Simulation summary

Within PBEsol on HSE06 geometries, the B_C-Al_Si complex in 4H-SiC (4H polytype, charge -1, spin 1/2, on the hexagonal site of Si and the quasi-cubic site of C, about Cs symmetry, nucleus: C with 3 Si at 1.85 Å and 1 Al at 1.96 Å, 3.29 Å from the atom with the most spin) is found to have a ¹³C isotropic hyperfine parameter a_iso of 6.39 MHz, a ¹³C anisotropic hyperfine parameter b (A∥ = a + 2b) of 3.35 MHz and a Voronoi spin population of the atom of 0.031 electrons. Within DFT-HSE06, Au_C in cubic diamond (C) (charge +1, spin 1, about C3v symmetry, nucleus: C with 3 C at 1.49 to 1.51 Å and 1 Au at 1.90 Å, 1.9 Å from the atom with the most spin, mean of 3 alike) is found to have a ¹³C isotropic hyperfine parameter a_iso of 23.8 MHz, a ¹³C anisotropic hyperfine parameter b (A∥ = a + 2b) of 21.4 MHz, a Voronoi spin population of the atom of 0.351 electrons, a site-projected net spin of s character (PAW sphere) of 0.014 electrons and a local p-channel spin population (PAW-sphere projection) of 0.233 electrons.